First-principles data

a-Si₄O₅N₂, one Kr atom, at one cell's lowest site, centred 2.68 Å from the nearest atom of the undisturbed glass, closest contact Kr to O 2.88 Å, at rest / r2SCAN+rVV10 (remark: a learned potential made the glass) / highest harmonic frequency from the guest-only partial Hessian 140 cm⁻¹ / 2nd highest harmonic frequency of the guest (host atoms fixed) 60 cm⁻¹ / 3rd highest harmonic eigenfrequency of the guest with the glass immobilised 50 cm⁻¹
amorphous SiO₂ (low density), one CH4 molecule, at one cell's bottleneck, in a ring of 9 Si and 9 O atoms, centred 2.62 Å from the nearest atom of the undisturbed glass, closest contact H to O 2.24 Å, at the transition state / r2SCAN+rVV10 (remark: the glass is a bond-switching model) / highest harmonic frequency from the guest-only partial Hessian 3210 cm⁻¹ / 2nd highest harmonic frequency of the guest (host atoms fixed) 3170 cm⁻¹ / 3rd highest harmonic eigenfrequency of the guest with the glass immobilised 3130 cm⁻¹ / 4th highest guest harmonic frequency in the frozen-host approximation 3030 cm⁻¹ / 5th highest guest harmonic frequency in the frozen-host approximation 1550 cm⁻¹ / 6th highest guest harmonic frequency in the frozen-host approximation 1540 cm⁻¹